Calculated properties

1. La2Ir3PdSb4 (P-4m2): r²SCAN volume 22.2 Å³/atom
2. Sc6TeSe3S2 (#12): r²SCAN volume 20.4 Å³/atom
3. Zr8Co3Pd (#21): r²SCAN volume 19.0 Å³/atom
4. Ni6Zn5Si (#71): r²SCAN volume 11.4 Å³/atom